DFT results

Crystal; Symmetry; Functional; Electronic DOS in a window of about ±0.2 eV centered on the Fermi energy [states/eV per atom]; Mean Fermi speed [10⁵ m/s]
Ti2Al; I4/mmm; DFT-LDA; 0.679; 3.120